Simulation summary

[HSE06] LaYMgGa (P4mm, tetragonal) (remark: doubtful: it includes the strain energy of another functional's geometry): formation energy = -0.42 eV atom⁻¹
[r²SCAN+rVV10] ordered Mo0.5W0.5Co4Pt (Pmn21, orthorhombic), superlattice period 2 + 2 (remark: doubtful): total magnetic moment per atom = 1.02 Bohr magnetons per atom